Calculated properties

r2SCAN meta-GGA gives a-Hf₀.₇Lu₀.₃O₀.₇₄N₀.₇₄ (remark: a learned potential made the glass) a low-frequency dielectric constant of 23.9.
r2SCAN meta-GGA predicts that amorphous 64.8Al₂O₃·13K₂O·7.4B₂O₃·14.8SiO₂ (remark: a learned potential made the glass) has a low-frequency dielectric constant of 6.63.
r2SCAN meta-GGA gives amorphous 94SiO₂·6SrO (remark: a learned potential made the glass) a low-frequency dielectric constant of 4.53.
r2SCAN meta-GGA predicts that amorphous 85TiO₂·15PbO (remark: a learned potential made the glass) has a low-frequency dielectric constant of 36.0.